Task: estimate the ωB97M-V//ωB97X-D3(BJ) result for the gas-phase dissociative electron attachment e⁻ + Ru(PhEt)(C4H6) → Ru(C4H6)⁻ + PhEt (PhEt: ethylbenzene, ligand: butadiene) (remark: not checked against measurements).
Answer: reaction threshold energy from thermochemistry at 0 K 2.83 eV

Task: estimate the r2SCAN-D4//ωB97X-D3(BJ) result for the gas-phase dissociative electron attachment e⁻ + TiCl(OMe)2 → TiCl(OMe) + OCH3⁻ (remark: not checked against measurements).
Answer: reaction threshold energy from thermochemistry at 0 K 3.17 eV

Q: What does ωB97M-V//ωB97X-D3(BJ) give for the reaction CF₃CHFCF₃(g) + e⁻ → CF₃CHF⁻(g) + CF₃(g) (parent molecule: 1,1,1,2,3,3,3-heptafluoropropane) (remark: not checked against measurements)?
A: The reaction threshold energy from thermochemistry at 0 K is 2.49 eV.

Task: estimate the PBE0-D3(BJ)//ωB97X-D3(BJ) result for the gas-phase ion-pair formation e⁻ + NiCl2(py) → NiCl2⁻ + pyridine⁺ + e⁻ (py: pyridine) (remark: not checked against measurements).
Answer: reaction threshold energy from thermochemistry at 0 K 7.51 eV

Task: estimate the B2GP-PLYP-D3(BJ)//ωB97X-D3(BJ) result for dissociative ionization of gaseous SOBr into SBr + O⁺ + 2 e⁻ by electron impact (remark: not checked against measurements).
Answer: reaction threshold energy from thermochemistry at 0 K 18.23 eV

Task: estimate the ωB97M-V//ωB97X-D3(BJ) result for the gas-phase dissociative electron attachment e⁻ + FeMe → Fe⁻ + CH3 (remark: not checked against measurements).
Answer: reaction threshold energy from thermochemistry at 0 K 1.79 eV

Q: What does ωB97M-V//ωB97X-D3(BJ) give for the gas-phase dissociative electron attachment e⁻ + SiFBrI → SiFBr + I⁻ (remark: not checked against measurements)?
A: The reaction threshold energy from thermochemistry at 0 K is -1.82 eV.

Task: estimate the PBE0-D3(BJ)//ωB97X-D3(BJ) result for the gas-phase ion-pair formation e⁻ + SiCpH2 → SiCpH⁺ + H⁻ + e⁻ (remark: not checked against measurements).
Answer: reaction threshold energy from thermochemistry at 0 K 8.87 eV

Task: estimate the B2GP-PLYP-D3(BJ)//ωB97X-D3(BJ) result for the gas-phase dissociative ionization e⁻ + tBu-amd → (CH3)2CNC(CH3)NC(CH3)3⁺ + CH3 + 2 e⁻ (parent molecule: the neutral radical of the N,N'-di-tert-butylacetamidinato ligand) (remark: not checked against measurements).
Answer: reaction threshold energy from thermochemistry at 0 K 8.21 eV

Q: What does r2SCAN-D4//ωB97X-D3(BJ) give for the gas-phase DEA reaction FeH(CO)₄ + e⁻ → Fe(CO)₄ + H⁻ (remark: not checked against measurements; the double hybrid and the other functionals disagree; a ground state's spin is unsure)?
A: The reaction threshold energy from thermochemistry at 0 K is 1.91 eV.

Task: estimate the r2SCAN-D4//ωB97X-D3(BJ) result for the gas-phase dissociative ionization e⁻ + InMe(AsH3) → InMe + AsH3⁺ + 2 e⁻ (remark: not checked against measurements).
Answer: reaction threshold energy from thermochemistry at 0 K 9.85 eV

Q: What does CCSD(T)//ωB97X-D3(BJ) give for the gas-phase EI fragmentation WH₂Cl + e⁻ → [WH₂]⁺ (rearrangement ion) + Cl + 2e⁻ (remark: not checked against measurements)?
A: The reaction threshold energy from thermochemistry at 0 K is 12.61 eV.